First-principles data

cubic K3Sb; r2SCAN meta-GGA; density: 2.63 g/cm^3; decomposition energy (negative if stable): 15 meV atom⁻¹; atomisation energy per atom: 1.82 eV/atom; vs experiment: density 2.59 g/cm³ (cubic, X-ray density)